Simulation summary

PdCl<sub>2</sub> (Pnnm) | DFT-PBE | ΔH<sub>f</sub>: -0.52 eV per atom [expt.: PdCl2 (phase not stated): formation enthalpy -171.5 kJ/mol, or -0.5925 eV/atom (298 K)]